PBEsol+U+V (U and V by linear response) run on CoAlBO4 (Pnma), element: Co finished: largest moment of an atom by PBEsol+U+V = 2.62 μB
PBEsol+U+V (U and V by linear response) run on CoFeSc2GaO7 (P63mc), element: Fe finished: largest moment of an atom by PBEsol+U+V = 3.74 μB